Compound & Symmetry & Case & Method & Remark & Result \\
\hline
SnMn3 & P63/mmc & point defect Bi_Sn, site fraction 1/6 & AM05 & - & electronic DOS in a window of about ±0.4 eV centered on the Fermi energy 1.227 states/eV per atom; spin polarisation near the Fermi level 30.68 %; total magnetization of the cell 30.27 μB; largest on-site spin moment 1.704 μB \\
InV4Nb & F-43m & neutral vanadium antisite on the Nb site, 24-atom supercell & r2SCAN-L & - & electronic DOS in a window of about ±0.4 eV centered on the Fermi energy 1.273 states/eV per atom \\
Ga2ScLa & P4/mmm & neutral point defect Va_Sc, 32-atom supercell & hybrid DFT (HSE06) & - & electronic DOS in a window of about ±0.4 eV centered on the Fermi energy 0.501 states/eV per atom \\
PtHf10Sb5 & C2 & neutral point defect Va_Sb (next to 10 Hf), 32-atom supercell & DFT (PBEsol) & - & electronic DOS in a window of about ±0.4 eV centered on the Fermi energy 0.766 states/eV per atom \\
Al2Zr5Sb & Fmmm & point defect Pb_Sb, site fraction 1/4 & optPBE-vdW & - & electronic DOS in a window of about ±0.4 eV centered on the Fermi energy 1.171 states/eV per atom \\
SnAlAu2Ba & P4/nmm & neutral point defect Sn_Au (4-fold site), 30-atom supercell & vdW-DF2 & - & electronic DOS in a window of about ±0.4 eV centered on the Fermi energy 0.463 states/eV per atom \\
Mo2AlN & P63/mmc & P substituting for N, 12.5% P & BLYP & - & electronic DOS in a window of about ±0.4 eV centered on the Fermi energy 0.724 states/eV per atom \\
Au4In3Sb & Pmm2 & - & HSE12s+SOC & - & electronic DOS in a window of about ±0.4 eV centered on the Fermi energy 0.294 states/eV per atom \\
Ga4CuPt3Ca2 & P-4m2 & - & r2SCAN+D3(BJ) & - & electronic DOS in a window of about ±0.4 eV centered on the Fermi energy 0.456 states/eV per atom \\
In2Ag & Fm-3m & neutral point defect In_Ag, 24-atom supercell & DFT (r2SCAN) & doubtful & electronic DOS in a window of about ±0.4 eV centered on the Fermi energy 0.370 states/eV per atom \\
La4Sr & I4/mmm & point defect Y_Sr, site fraction 1/5 & hybrid DFT (HSE06) & - & electronic DOS in a window of about ±0.4 eV centered on the Fermi energy 1.256 states/eV per atom \\
Ru4VNb3 & P4/mmm & neutral point defect Va_Nb (12-fold site), 32-atom supercell & HSEsol & - & electronic DOS in a window of about ±0.4 eV centered on the Fermi energy 0.665 states/eV per atom \\